Calculated properties

formula & symmetry & system & method & result \\
\hline
triclinic AgCl₈Hg₃ & P1̄ & bands: r2scan & constrained RPA (on r²SCAN's bands without spin) & cRPA Hubbard U for the frontier d bands 2.3 eV; U/W (cRPA, frontier d bands) 4.84; ratio of the intersite electron-transfer energy cost to the hopping-induced orbital broadening 5.09 \\
cubic MgMo₂O₄ & Fd3̄m & bands: r2scan & constrained RPA (on r²SCAN's bands without spin) & cRPA Hubbard U for the frontier d bands 3.7 eV; JH (cRPA, frontier d bands) 0.36 eV; U/W (cRPA, frontier d bands) 1.16; ratio of the intersite electron-transfer energy cost to the hopping-induced orbital broadening 1.40 \\